Simulation summary

## amorphous indium gallium zinc oxide with an atomic ratio of In:Ga:Zn = 3:1:1, O atom (bonded to 3 In and 1 Zn; 2.56 Å from the defect) at interstitial H (charge -1; as a hydroxyl; nearest metals In at 2.5 Å, Zn at 2.7 Å, In at 2.7 Å, In at 2.8 Å and In at 3.1 Å)
r2SCAN results
remark: not checked against measurements; a learned potential made the glass; it may ionize in a larger cell; metals trap two of the electrons, and in HSE06 such forms are almost never as stable as charge +1; includes a lasting rearrangement of the glass; without the cell's charged background, about 0.2 eV higher per unit of positive charge; with the core hole its sign may differ
initial-state O 1s core-level shift (CLS) from the mean O binding energy in the defect-free film: -0.77 eV
ΔEB(O 1s, initial state) with respect to the same site in the defect-free cell: -0.03 eV

## amorphous InGaZnO₄ with a low mass density of 4.75 g cm⁻³, O atom (bonded to 2 In, 1 Ga and 1 Zn; 2.41 Å from the defect) at an O vacancy (charge 0; the missing O was bonded to 2 In, 1 Ga and 1 Zn; nearest metals Ga at 2.0 Å, Zn at 2.5 Å, In at 2.6 Å, In at 2.9 Å and Zn at 3.3 Å)
r2SCAN results
remark: not checked against measurements; a learned potential made the glass; with the core hole its sign may differ
initial-state O 1s core-level shift (CLS) from the mean O binding energy in the defect-free film: 0.55 eV
ΔEB(O 1s, initial state) with respect to the same site in the defect-free cell: 0.06 eV

## amorphous indium gallium zinc oxide with an atomic ratio of In:Ga:Zn = 1:1:4, O atom (bonded to 1 In, 1 Ga and 1 Zn; 2.81 Å from the defect) at interstitial H (charge -1; as H on metal; nearest metals Ga at 1.6 Å, In at 2.2 Å, Zn at 2.5 Å, In at 3.4 Å and Ga at 3.5 Å)
r2SCAN results
remark: not checked against measurements; a learned potential made the glass; usually not the lowest form at this charge; includes a lasting rearrangement of the glass; without the cell's charged background, about 0.2 eV higher per unit of positive charge; with the core hole its sign may differ
initial-state O 1s core-level shift (CLS) from the mean O binding energy in the defect-free film: -0.28 eV
ΔEB(O 1s, initial state) with respect to the same site in the defect-free cell: 0.04 eV

## amorphous ternary oxide containing indium and gallium in a mole ratio of 3 to 1, O atom (bonded to 4 In; 3.52 Å from the defect) at an O vacancy (charge +2; the missing O was bonded to 1 In and 2 Ga; nearest metals Ga at 2.1 Å, In at 2.3 Å, Ga at 2.8 Å, In at 3.4 Å and Ga at 3.4 Å)
r2SCAN results
remark: not checked against measurements; a learned potential made the glass; includes a lasting rearrangement of the glass; without the cell's charged background, about 0.2 eV higher per unit of positive charge; with the core hole its sign may differ
initial-state O 1s core-level shift (CLS) from the mean O binding energy in the defect-free film: 0.30 eV
ΔEB(O 1s, initial state) with respect to the same site in the defect-free cell: 0.39 eV

## amorphous indium gallium zinc oxide with an atomic ratio of In:Ga:Zn = 1:3:2, O atom (bonded to 1 In and 2 Ga; 1.66 Å from the defect) at interstitial H (charge +1; as a hydroxyl; nearest metals Ga at 2.4 Å, Ga at 2.5 Å, Ga at 2.5 Å, Ga at 2.7 Å and In at 3.2 Å)
r2SCAN results
remark: not checked against measurements; a learned potential made the glass; without the cell's charged background, about 0.2 eV higher per unit of positive charge; with the core hole its sign may differ
initial-state O 1s core-level shift (CLS) from the mean O binding energy in the defect-free film: 0.51 eV
ΔEB(O 1s, initial state) with respect to the same site in the defect-free cell: 0.39 eV

## amorphous ternary oxide containing indium and zinc in a mole ratio of 1 to 1, O atom (of a hydroxyl; neighbours Zn at 1.99 Å (which has 4 O), In at 2.19 Å (4 O), In at 2.35 Å (6 O); H at 1.010 Å; 1.01 Å from the defect) at an O vacancy holding two H (charge +2; as one H on metal and a hydroxyl; the missing O was bonded to 2 In and 1 Zn; nearest metals Zn at 1.9 Å, In at 2.0 Å, In at 2.3 Å, In at 3.2 Å and In at 3.4 Å)
r2SCAN results
remark: not checked against measurements; a learned potential made the glass; without the cell's charged background, about 0.2 eV higher per unit of positive charge; with the core hole its sign may differ
initial-state O 1s core-level shift (CLS) from the mean O binding energy in the defect-free film: 0.83 eV
ΔEB(O 1s, initial state) with respect to the same site in the defect-free cell: 1.19 eV

## amorphous ternary oxide containing gallium and zinc in a mole ratio of 1 to 1, O atom (bonded to 1 Ga and 3 Zn; 3.14 Å from the defect) at an O vacancy (charge 0; the missing O was bonded to 3 Ga; nearest metals Ga at 1.5 Å, Ga at 1.7 Å, Ga at 2.7 Å, Zn at 3.1 Å and Zn at 3.2 Å)
r2SCAN results
remark: not checked against measurements; a learned potential made the glass; with the core hole its sign may differ
initial-state O 1s core-level shift (CLS) from the mean O binding energy in the defect-free film: -0.17 eV
ΔEB(O 1s, initial state) with respect to the same site in the defect-free cell: -0.06 eV

## amorphous ternary oxide containing gallium and zinc in a mole ratio of 1 to 5, O atom (bonded to 3 Zn; 2.86 Å from the defect) at an O vacancy holding one H (charge +1; as H on metal; the missing O was bonded to 4 Zn; nearest metals Zn at 1.7 Å, Zn at 2.1 Å, Zn at 2.8 Å, Zn at 3.2 Å and Zn at 3.6 Å)
r2SCAN results
remark: not checked against measurements; a learned potential made the glass; includes a lasting rearrangement of the glass; without the cell's charged background, about 0.2 eV higher per unit of positive charge; with the core hole its sign may differ
initial-state O 1s core-level shift (CLS) from the mean O binding energy in the defect-free film: -0.57 eV
ΔEB(O 1s, initial state) with respect to the same site in the defect-free cell: 0.35 eV

## amorphous indium gallium zinc oxide with an atomic ratio of In:Ga:Zn = 2:1:2, O atom (neighbours Zn at 2.00 Å (which has 4 O), Zn at 2.02 Å (4 O), In at 2.18 Å (5 O), In at 2.25 Å (6 O); 2.7 Å from the defect) at an O vacancy (charge 0; the missing O was bonded to 2 Ga and 1 Zn; nearest metals Ga at 1.4 Å, Ga at 1.7 Å, Zn at 2.0 Å, Zn at 3.0 Å and In at 3.2 Å)
r2SCAN results
remark: not checked against measurements; a learned potential made the glass; with the core hole its sign may differ
initial-state O 1s core-level shift (CLS) from the mean O binding energy in the defect-free film: 0.27 eV
ΔEB(O 1s, initial state) with respect to the same site in the defect-free cell: 0.19 eV

## amorphous indium gallium zinc oxide with an atomic ratio of In:Ga:Zn = 2:1:1, O atom (bonded to 2 In and 1 Ga; 3.27 Å from the defect) at interstitial H (charge +1; as a hydroxyl; nearest metals In at 2.6 Å, Ga at 2.6 Å, In at 2.7 Å, Ga at 2.8 Å and In at 2.8 Å)
r2SCAN results
remark: not checked against measurements; a learned potential made the glass; without the cell's charged background, about 0.2 eV higher per unit of positive charge; with the core hole its sign may differ
initial-state O 1s core-level shift (CLS) from the mean O binding energy in the defect-free film: -0.80 eV
ΔEB(O 1s, initial state) with respect to the same site in the defect-free cell: -0.01 eV

## amorphous indium gallium zinc oxide with an atomic ratio of In:Ga:Zn = 10:1:1, O atom (bonded to 3 In and 1 Zn; 3.63 Å from the defect) at interstitial H (charge -1; as a hydroxyl; nearest metals In at 2.5 Å, In at 2.8 Å, In at 2.8 Å, Ga at 2.8 Å and Zn at 2.9 Å)
r2SCAN results
remark: not checked against measurements; a learned potential made the glass; it may ionize in a larger cell; metals trap two of the electrons, and in HSE06 such forms are almost never as stable as charge +1; includes a lasting rearrangement of the glass; without the cell's charged background, about 0.2 eV higher per unit of positive charge; with the core hole its sign may differ
initial-state O 1s core-level shift (CLS) from the mean O binding energy in the defect-free film: 0.06 eV
ΔEB(O 1s, initial state) with respect to the same site in the defect-free cell: 0.03 eV

## amorphous indium gallium zinc oxide with an atomic ratio of In:Ga:Zn = 5:1:3, O atom (bonded to 2 In and 2 Zn; 2.77 Å from the defect) at an O vacancy (charge +2; the missing O was bonded to 3 In and 1 Ga; nearest metals In at 2.3 Å, In at 2.3 Å, Ga at 2.5 Å, In at 2.6 Å and In at 3.4 Å)
r2SCAN results
remark: not checked against measurements; a learned potential made the glass; without the cell's charged background, about 0.2 eV higher per unit of positive charge; with the core hole its sign may differ
initial-state O 1s core-level shift (CLS) from the mean O binding energy in the defect-free film: 0.29 eV
ΔEB(O 1s, initial state) with respect to the same site in the defect-free cell: 0.28 eV

## amorphous ternary oxide containing indium and zinc in a mole ratio of 1 to 3, O atom (bonded to 2 In and 2 Zn; 3.51 Å from the defect) at interstitial H (charge -1; as H on metal; nearest metals Zn at 1.7 Å, Zn at 1.8 Å, In at 2.7 Å, Zn at 2.7 Å and Zn at 2.9 Å)
r2SCAN results
remark: not checked against measurements; a learned potential made the glass; usually not the lowest form at this charge; without the cell's charged background, about 0.2 eV higher per unit of positive charge; with the core hole its sign may differ
initial-state O 1s core-level shift (CLS) from the mean O binding energy in the defect-free film: 0.20 eV
ΔEB(O 1s, initial state) with respect to the same site in the defect-free cell: -0.25 eV

## amorphous ternary oxide containing indium and gallium in a mole ratio of 1 to 2, O atom (bonded to 1 In and 2 Ga; 3.47 Å from the defect) at interstitial H (charge +1; as a hydroxyl; nearest metals Ga at 2.5 Å, Ga at 2.6 Å, In at 2.7 Å, Ga at 2.7 Å and In at 2.9 Å)
r2SCAN results
remark: not checked against measurements; a learned potential made the glass; includes a lasting rearrangement of the glass; without the cell's charged background, about 0.2 eV higher per unit of positive charge; with the core hole its sign may differ
initial-state O 1s core-level shift (CLS) from the mean O binding energy in the defect-free film: 0.38 eV
ΔEB(O 1s, initial state) with respect to the same site in the defect-free cell: -0.01 eV

## amorphous In-Ga-Zn oxide (In:Ga:Zn = 1:3:6), O atom (bonded to 2 Ga and 1 Zn; 3.97 Å from the defect) at interstitial H (charge +1; as a hydroxyl; nearest metals Zn at 2.4 Å, Zn at 2.5 Å, Zn at 2.6 Å, Zn at 2.8 Å and Zn at 2.9 Å)
r2SCAN results
remark: not checked against measurements; a learned potential made the glass; includes a lasting rearrangement of the glass; without the cell's charged background, about 0.2 eV higher per unit of positive charge; with the core hole its sign may differ
initial-state O 1s core-level shift (CLS) from the mean O binding energy in the defect-free film: 0.29 eV
ΔEB(O 1s, initial state) with respect to the same site in the defect-free cell: -0.07 eV

## amorphous ternary oxide containing gallium and zinc in a mole ratio of 5 to 1, O atom (bonded to 3 Ga; 2.78 Å from the defect) (the higher in shift of 2 such) at an O vacancy holding one H (charge +1; as H on metal; the missing O was bonded to 2 Ga and 1 Zn; nearest metals Ga at 1.9 Å, Ga at 2.0 Å, Ga at 3.2 Å, Ga at 3.3 Å and Zn at 3.5 Å)
r2SCAN results
remark: not checked against measurements; a learned potential made the glass; without the cell's charged background, about 0.2 eV higher per unit of positive charge; with the core hole its sign may differ
initial-state O 1s core-level shift (CLS) from the mean O binding energy in the defect-free film: 0.33 eV
ΔEB(O 1s, initial state) with respect to the same site in the defect-free cell: 0.13 eV